Computed values

Compound & Symmetry & Case & Functional & Remark & Result \\
\hline
monoclinic molybdenum diphosphide (MoP₂) & C2/m, No. 12 & pressure: 9 GPa & HSE06 hybrid DFT & - & mean density of states in a window of roughly ±0.2 eV centred on E_F 0.109 states/eV per atom \\
tetragonal Ag1 Hf1 Pd2 & P4/mmm, No. 123 & - & HISS & without LO-TO splitting & ω_max(Γ) 189 1/cm \\